First-principles data

We ran harmonic transition-state theory on rev-vdW-DF2 on the reaction H2* + O* → OH* + H* on Mo(321) (remark: this method missed its lab check on barriers) and found that its log10 of the site-normalized forward rate constant in s⁻¹ at unit coverages, 200 °C is 3.4, its log10 of the site-normalized forward rate constant in s⁻¹ at unit coverages, 300 °C is 5.0, its log10 of the site-normalized forward rate constant in s⁻¹ at unit coverages, 400 °C is 6.2 and its log10 of the reverse rate constant in s⁻¹ at 300 °C, per site at unit coverages is 3.2. When the reaction Ru(C6H6)(tmm)* + O* → Ru(CH2C(CH)CH2)(C6H6)* + OH* on Ru(0001) (tmm: trimethylenemethane) is calculated with harmonic transition-state theory on r²SCAN+rVV10//rev-vdW-DF2 (remark: the same calculation in rev-vdW-DF2 missed its lab check on barriers), the log10 of the site-normalized forward rate constant in s⁻¹ at unit coverages, 200 °C is -3.2, the log10 of the site-normalized forward rate constant in s⁻¹ at unit coverages, 300 °C is -0.5, the log10 of the site-normalized forward rate constant in s⁻¹ at unit coverages, 400 °C is 1.5 and the log10 of the reverse rate constant in s⁻¹ at 300 °C, per site at unit coverages is -17.2.